{"compound": "Cd2SnSe4", "space_group": "I-42m", "method": "PBEsol", "bulk modulus [GPa]": 26}
{"compound": "MgPbSSe", "space_group": "P4/mmm", "method": "PBEsol", "remark": "without LO-TO splitting", "highest zone-center phonon frequency [cm⁻¹]": 192}
{"compound": "LiNbOsSn", "space_group": "F-43m", "method": "rev-vdW-DF2", "shear modulus (Hill average) [GPa]": 72.82, "Young's modulus (Hill average) [GPa]": 190.3, "elastic constant C11 [GPa]": 230.6, "elastic constant C12 [GPa]": 131.0, "elastic constant C44 [GPa]": 93.93}
{"compound": "Mg7S2Se3Te2", "space_group": "R3m", "system": "-1% biaxial strain in the (0001) plane", "method": "PBEsol", "calculated band gap [eV]": 1.2}
{"compound": "Zr3Se2", "space_group": "I4/mmm", "method": "r2SCAN+D3(BJ)", "lattice constant a [Å]": 3.619, "lattice constant c [Å]": 16.38, "density [g/cm³]": 6.681, "mean distance to the nearest neighbour [Å]": 2.751, "mean distance from Se to its 5 nearest neighbours [Å]": 2.751}
{"compound": "NiWO4", "space_group": "P2/c", "system": "+1.5% biaxial strain in the (010) plane", "method": "HSE06", "remark": "not the ground state", "net magnetic moment [μB per atom]": 0.3}
{"compound": "TaSi5C4Ge2", "space_group": "P3m1", "method": "HSEsol", "calculated band gap [eV]": 0.0}
{"compound": "Sn3GeS2Se6", "space_group": "P3m1", "system": "-0.8% biaxial strain in the (0001) plane", "method": "r2SCAN+D3(BJ)", "volume [Å³ per atom]": 24}
{"compound": "SrAlF6", "space_group": "Fm-3m", "method": "PBEsol", "lowest optical phonon at the zone centre (negative if imaginary) [cm⁻¹]": 34.22}
{"compound": "Ba2Cu2O3", "space_group": "C2/m", "method": "r2SCAN+D4", "remark": "doubtful", "hole mass (harmonic mean over directions) [m_e]": 3.941}
{"compound": "Mg2Zn4S5Se", "space_group": "P3m1", "method": "MACE-MPA-0 (machine-learned potential)", "bulk modulus [GPa]": 62}
{"compound": "CeCuGe", "space_group": "P6_3/mmc", "method": "PBEsol", "formation energy [eV per atom]": -0.6}
{"compound": "ordered Mg0.75Hg0.25S", "space_group": "P-43m", "system": "-0.75% [001] uniaxial strain", "method": "r2SCAN", "density [g/cm³]": 3.571, "mean distance to the nearest neighbour [Å]": 2.461, "shortest distance from Mg to its first shell of neighbours [Å]": 2.446, "longest distance from Mg to its first shell of neighbours [Å]": 2.446, "mean transverse strain [%]": 0.312}
{"compound": "HgZn3SeTe3", "space_group": "P3m1", "method": "r2SCAN", "volume [Å³ per atom]": 29}
{"compound": "Sc2MnNbO7", "space_group": "Cm", "method": "AM05+U", "largest spin moment on one atom [μB]": 3.782}
{"compound": "Cd3Mg4S6Se", "space_group": "R3m", "method": "r2SCAN", "remark": "without LO-TO splitting", "highest zone-center phonon frequency [cm⁻¹]": 393}
{"compound": "LaCuGa2Al", "space_group": "I-4m2", "method": "LDA", "density of states within about 0.2 eV of the Fermi level [states/eV per atom]": 0.262}
{"compound": "Ba2PdGe", "space_group": "R3m", "method": "PBEsol", "remark": "without LO-TO splitting", "highest zone-center phonon frequency [cm⁻¹]": 182}
{"compound": "NbMoVCrC2", "space_group": "P4mm", "method": "PBEsol", "elastic constant C33 [GPa]": 496.7, "elastic constant C44 [GPa]": 138.7, "Poisson's ratio (Hill average)": 0.257, "longitudinal speed of sound in a polycrystal [km/s]": 7.977, "transverse speed of sound in a polycrystal [km/s]": 4.562, "elastic Debye temperature [K]": 673.0}
{"compound": "Be2TeO", "space_group": "P-4m2", "method": "HSE06", "density of states within about 0.4 eV of the Fermi level [states/eV per atom]": 0.076}
{"compound": "Y2AuCu", "space_group": "P4/mmm", "method": "PBEsol", "elastic constant C13 [GPa]": 67.74, "elastic constant C33 [GPa]": 132.0, "elastic constant C44 [GPa]": 40.04, "Drude plasma energy (mean over directions) [eV]": 4.898, "Drude plasma energy (in the basal plane) [eV]": 4.740, "Drude plasma energy (along c) [eV]": 5.199}
{"compound": "NiMoO3", "space_group": "R-3", "system": "-2% biaxial strain in the (0001) plane", "method": "r2SCAN", "remark": "without LO-TO splitting", "highest zone-center phonon frequency [cm⁻¹]": 687}
{"compound": "Sr2H4Se3S", "space_group": "Cm", "method": "rVV10", "hole mass (harmonic mean over directions) [m_e]": 0.662, "highest zone-centre vibration of the computed cell [cm⁻¹]": 2559, "energy of mixing from SrH2S2 and SrH2Se2 in the P-3m1 structure [meV/atom]": 1.360}
{"compound": "TiRh5", "space_group": "Cmmm", "system": "at 10 gigapascals", "method": "WC", "calculated band gap [eV]": 0.0}